Simulation summary

Task: estimate the PBE0-D3(BJ)//ωB97X-D3(BJ) result for the gas-phase reaction e + GaFI2 → GaFI + I⁺ + 2e (remark: not checked against measurements).
Answer: reaction threshold energy from thermochemistry at 0 K 13.18 eV

Q: What does r2SCAN + T-matrix and Boltzmann transport give for interstitial Na in zinc-blende GeSi [F-43m] (ordered model, charge +1, no free-carrier scattering) (remark: this method missed its lab check on dopants that give free carriers; the real, disordered material conducts heat much less well)?
A: The defect concentration at which κ_latt(300 K) is 10% below its defect-free value is 1.6e+19 cm⁻³ and the defect concentration at which κ_latt(300 K) is 50% below its defect-free value is 2.8e+20 cm⁻³.

Task: estimate the PBEsol on r2SCAN geometries result for interstitial Cu at the coherent twin boundary on (111) in ZnTe [F-43m] (a rotation twin, charge +1) (remark: not checked against measurements).
Answer: minimum segregation energy over sites in the planar fault, for the side of the polar fault on which the defect has the lower energy, negative if bound to the fault -0.052 eV

Q: What does RPBE//rev-vdW-DF2 give for the reaction 3 Ir(C2H4)2Cp(g) + 1/2 Si2Cl6(g) + 3 H2(g) → Ir3Si(s) + 3 CpH(g) + 6 C2H4(g) + 3 HCl(g) (remark: this method missed its lab check, putting depositions too far uphill)?
A: The reaction energy (electronic) is -0.47 eV, the thermodynamic driving force as ΔG of reaction at 200 °C, each gas at 1 bar is -4.98 eV, the thermodynamic driving force as ΔG of reaction at 300 °C, each gas at 1 bar is -5.89 eV and the thermodynamic driving force as ΔG of reaction at 400 °C, each gas at 1 bar is -6.77 eV.

Q: What does PW6B95-D3(BJ)//ωB97X-D3(BJ) give for the pre-reaction complex for the gas-phase abstraction reaction ReF6 + H → ReF5 + HF (triplet) (remark: not checked against measurements; strong spin-orbit coupling is left out)?
A: The relative enthalpy ΔH at 298 K (isolated reactants taken as zero) is 0.3 kJ/mol.

Task: estimate the PBEsol result for cleavage fracture on a (0001) plane decorated with In_Co substitutional defects in Co [P63/mmc] (4.78 In per nm² or 1 per 4 primitive cells of the plane, neutral cell, cut between atomic planes 1.98 Å apart) (remark: not checked against measurements).
Answer: relaxed W_sep (total for the two surfaces) 3.32 J m⁻²

Task: estimate the ωB97M-V//ωB97X-D3(BJ) result for the gas-phase reaction MoOCl4 + HOSiH2OSiH2OH → MoO(OSiH2OSiH2OH)Cl3 + HCl (second reactant: a molecular model of a pair of neighbouring silanols; surface modeled: silica) (remark: not checked against measurements; the new group bends back onto the metal, which a surface may not allow).
Answer: ΔH_r(T = 298 K) -66.1 kJ/mol, molar Gibbs energy change on reaction at 100 °C and a pressure of 1 bar -46.4 kJ/mol, molar Gibbs energy change on reaction at 200 °C and a pressure of 1 bar -41.6 kJ/mol, molar Gibbs energy change on reaction at 300 °C and a pressure of 1 bar -37.0 kJ/mol and molar Gibbs energy change on reaction at 400 °C and a pressure of 1 bar -32.5 kJ/mol

Q: What does r2SCAN+rVV10 + SOC give for Ag on Pd's site beside a vacancy of Se in free-standing monolayer PdSe2 (pentagonal) (remark: such values missed their lab check)?
A: The ε(0/1+) − E_v is -0.13 eV, the E_c − ε(0/1+) is 1.74 eV, the Fermi-level position of the +1/0 charge-state transition, with the vacuum level as zero is -5.74 eV, the ε(1-/0) − E_v is 0.99 eV, the E_c − ε(1-/0) is 0.62 eV and the Fermi-level position of the 0/-1 charge-state transition, with the vacuum level as zero is -4.62 eV.

Task: estimate the optB88-vdW//rev-vdW-DF2 result for Cl atom transfer from adsorbed SiCl3N(CH3)2 to the Si-terminated NbSi2(10-12) surface, leaving SiCl2N(CH3)2* (remark: not checked against measurements).
Answer: ΔE_r (each adsorbed species calculated separately) -1.38 eV

Q: What does HSE06 on r2SCAN geometries give for an O atom (bonded to 2 In and 2 Zn at 1.93 to 2.25 Å) in amorphous oxide of In and Zn in the atomic ratio 1:3 (defect-free, quenched sample 1) (remark: such values missed their lab check; a learned potential made the glass; the sign means little, as η is near 1)?
A: The electric quadrupole coupling constant C_Q of the O-17 nucleus is -2.16 MHz.

Q: What does HSE06 give for free-standing 2H-MoS2 monolayer with an N interstitial inside the layer (remark: the same atoms are lower as another defect; such values missed their lab check)?
A: The ε(0/1+) − E_v is 0.15 eV, the E_c − ε(0/1+) is 2.07 eV, the Fermi-level position of the +1/0 charge-state transition, with the vacuum level as zero is -6.23 eV, the ε(1-/0) − E_v is 1.71 eV, the E_c − ε(1-/0) is 0.52 eV and the Fermi-level position of the 0/-1 charge-state transition, with the vacuum level as zero is -4.67 eV.

Q: What does HSE06 give for wurtzite ZnS (stress-free, single domain) (remark: not checked against measurements)?
A: The piezoelectric tensor component d33 is 1.8 pm/V, the piezoelectric tensor component d31 is -1.2 pm/V, the piezoelectric tensor component d15 is -3.3 pm/V and the d33,f (clamped film, along c) is 1.08 pm/V.

Q: What does LAK on r2SCAN geometries give for C-doped GaAs (F-43m, 8.1×10²⁰ cm⁻³, 3.7% of Ga sites substituted) (periodic array of neutral dopants, at the undoped r2SCAN lattice, no spin-orbit coupling) (remark: not checked against measurements; one dopant per cell can't show mixed charge states)?
A: The free carriers per dopant in the host bands is 0.00.

Q: What does CCSD(T)//ωB97X-D3(BJ) give for gaseous CH2FI (name: fluoroiodomethane) (remark: not checked against measurements)?
A: The adiabatic electron affinity (anion is a weakly bound complex of fragments) is 0.98 eV.

Task: estimate the HSE06-D3(BJ)//r2SCAN+rVV10 result for the reaction O-H* + MoOF4 → O-MoOF3* + HF on amorphous Al2O3 surface bearing 7.2 OH groups per nm² (1.11 nm² cell) (remark: not checked against measurements; one patch of a glass that a learned potential made; other bonds change too; the slab has a lower form).
Answer: reaction energy before product desorption, relative to the separated reactants -1.69 eV, reaction energy including product desorption, relative to the separated reactants -1.29 eV and desorption energy of the gaseous by-product 0.40 eV

Q: What does binary-encounter-Bethe (BEB) theory on Hartree-Fock orbitals with an ωB97M-V threshold give for gaseous MoCp2(OMe) (name: bis(cyclopentadienyl)(methoxo)molybdenum) (remark: not checked against measurements; Hartree-Fock's electronic state may differ from DFT's)?
A: The total electron-impact ionization cross section at 50 eV is 29.3 Å², the total electron-impact ionization cross section at 70 eV is 31.1 Å², the total electron-impact ionization cross section at 100 eV is 30.4 Å², the total electron-impact ionization cross section at 200 eV is 24.3 Å², the total electron-impact ionization cross section at 500 eV is 14.3 Å² and the total electron-impact ionization cross section at 1000 eV is 8.72 Å².

Q: What does LAK on r2SCAN geometries give for a Ga atom (neighbours O at 1.78, 1.80 and 1.85 Å; nearest metal In at 3.04 Å; 2.18 Å from the defect) at an O vacancy (charge +1; the missing O was bonded to 3 In and 1 Ga; nearest metals In at 1.9 Å, Ga at 2.2 Å, In at 2.7 Å, In at 3.4 Å and In at 3.6 Å) in a-In–Ga–Zn–O with cation ratio In:Ga:Zn = 2:1:1 (remark: not checked against measurements; a learned potential made the glass; the isotropic part lacks core polarization; this form is never the stable one in HSE06)?
A: The isotropic ⁶⁹Ga hyperfine interaction A_iso is 549 MHz, the smallest-magnitude principal component of the ⁶⁹Ga HFC tensor is 502 MHz, the intermediate-magnitude ⁶⁹Ga A-tensor principal component is 503 MHz and the largest-magnitude principal component of the gallium-69 hyperfine interaction is 642 MHz.

Task: estimate the r2SCAN result for N2 as a molecular interstitial in a low-density model of amorphous InGaZnO4 at 4.75 g/cm³ (at a site beside a void where it rests at charge 0 as an N2 molecule, with N bonded to no metal, and N bonded to Zn at 2.37 Å, Fermi level at the conduction band minimum, against N2 gas) (remark: a learned potential made the glass; not checked against measurements; without dispersion; one site in one model).
Answer: E_form, charge state 0 -0.23 eV

Task: estimate the r2SCAN + T-matrix and Boltzmann transport result for a tungsten-for-gallium substitution (W_Ga) in beta-Ga2O3 (octahedral Ga site, charge +3, no free-carrier scattering, averaged over directions) (remark: this method missed its lab check on dopants that give free carriers; the defect's scattering is probably a little low; the change in the bonds probably reaches beyond the atoms calculated).
Answer: phononic thermal conductivity at 300 K with 1 × 10¹⁷ defects per cubic centimeter 18.7 W m-1 K-1, k_L (300 K, defect conc. 1e18 cm⁻³) 18.5 W m-1 K-1, 300 K lattice thermal conductivity at a defect density of 1E19 cm-3 16.8 W m-1 K-1, lattice heat conductivity for 1 × 10²⁰ defects per cubic centimetre at 300 K 10.8 W m-1 K-1 and lattice part of the thermal conductivity at 300 K with 1 × 10²¹ defects per cm³ 4.69 W m-1 K-1

Task: estimate the r2SCAN+rVV10 result for tetrakis(dimethylamido)hafnium adsorbed on a full inhibitor layer of HCOOH (bound by HCOOH → CHO2* + ½ H2; 7.4 per nm²) on clean (110) surface of tungsten (1.48 nm² cell) (remark: not checked against measurements).
Answer: energy change on adsorption of the intact molecule (negative if bound) -1.22 eV

Q: What does optB86b-vdW on r2SCAN geometries give for sodium diffusion via vacancies in HfN [Fm-3m] (on Hf's site, paired with a vacancy of Hf) (remark: the same calculation in r2SCAN missed its lab check)?
A: The diffusion activation energy at constant vacancy concentration is 4.18 eV.

Task: estimate the PBEsol on HSE06 geometries result for W on Si's site in 4H-SiC [P63mc] (4H polytype, charge 0, spin 1, on the quasi-cubic site of Si, about C3v symmetry, nucleus: Si with 4 C at 1.87 to 1.89 Å, 3.13 Å from the atom with the most spin, mean of 6 alike) (remark: the isotropic part lacks core polarization).
Answer: ²⁹Si isotropic hyperfine coupling constant -31.9 MHz and anisotropic ²⁹Si hyperfine constant b (A∥ = a + 2b) -1.63 MHz

Task: estimate the rev-vdW-DF2 result for the reaction Al(C2H5)2* + RhCl(PF3)2* → Al(C2H5)2Cl* + Rh(PF3)2* on the Al/Rh-terminated RhAl(110) surface (remark: this method puts whole depositions too far uphill).
Answer: ΔE_r (each adsorbed species calculated separately) -0.93 eV

Task: estimate the r2SCAN+rVV10 result for the etch step (*N)2(*NH)SiF + H2O(g) → (*N)2SiF(OH)···*NH2 (H2O adding across the Si-N back bond (to *NH)) on OH/NH-terminated β-Si3N4(0001) (6.0 OH/nm², 6.0 NH/nm²) (1.50 nm² cell) (remark: this method missed its lab check on barriers; the surface is metastable, as it has a lower form).
Answer: activation barrier relative to the adsorbed reactants 1.86 eV, energy of the transition state with respect to the infinitely separated reactants 1.24 eV and energy barrier for the reverse reaction 0.70 eV

Q: What does r2SCAN give for the Σ13 (31-40)[0001] symmetric tilt grain boundary in hcp Re?
A: The largest interstitial void radius, measured to the nearest nucleus is 2.20 angstrom.

Task: estimate the RPBE + Boltzmann transport result for Ag2Si2Sr [I4/mmm] (remark: the same calculation in r2SCAN missed its lab check).
Answer: phonon-limited electrical resistivity along a at 295 K 13.7 micro-ohm cm, electrical resistivity due to phonon scattering at 295 K, current along c 8.11 micro-ohm cm and average electrical resistivity over crystal directions at 295 K, phonon scattering only 11.1 micro-ohm cm

Q: What does transition-state theory on r2SCAN+rVV10 give for tricarbonyl(1,3-cyclohexadiene)ruthenium adsorbed on a full inhibitor layer of bis(dimethylamino)dimethylsilane (bound by SiMe2(NMe2)2 + H* → SiC4H12N* + C2H7N; 0.7 per nm²) on methylated amorphous SiO2 with 2.8 Si-CH3/nm² and 1.4 OH/nm² (model of SiOCH) (1.45 nm² cell, gas at 10 Pa) (remark: not checked against measurements; one patch of a glass that a learned potential made; the slab may have a lower form; with estimated vibrations)?
A: The log₁₀ of the equilibrium fractional surface coverage of the undissociated molecule at 250 °C, reactions excluded is -8.9.

Task: estimate the PBEsol result for a single Cu adatom on Ta(110) with In in a quarter of its top layer (remark: not checked against measurements; the added element's arrangement is assumed).
Answer: lowest hopping diffusion barrier 0.773 eV

Q: What does r2SCAN give for layered hexagonal AlN doped with 25 cat% Y, held flat (stress-free, one quasi-random Al36Y12N48 cell) (remark: not checked against measurements)?
A: The energy relative to the wurtzite-type (B4) structure is 241.9 meV per formula unit.

Q: What does LC-ωPBE-D3(BJ)/SMD//B3LYP-D4 with no outer waters and a literature proton hydration energy give for the half-reaction [Co(C2H6O7P2)(H2O)4]⁺(aq) + e⁻ → [Co(C2H6O7P2)(H2O)4](aq) (ligand, in any protonation state: 1-hydroxyethane-1,1-diphosphonate) (remark: the same calculation in ωB97M-V/SMD missed its lab check; the method's mean absolute error on like measurements is 0.44 V)?
A: The standard reduction potential on the SHE scale is 1.94 V.

Task: estimate the ωB97X-D3(BJ) result for gas-phase ligand exchange between ZrCl4 and AlH(CH3)2 to form ZrHCl3 and Al(CH3)2Cl.
Answer: entropy change of the reaction at 298 K and 1 bar 13.9 J/(mol K) and zero-point energy difference (products minus reactants) 0.7 kJ/mol

Task: estimate the scalar-relativistic r2SCAN result for a pair of neutral Mo and Hg atoms in vacuum (lowest electronic state found).
Answer: ε_HOMO(R = 2.6 Å) -4.30 eV and ε_HOMO(R = 2.8 Å) -4.42 eV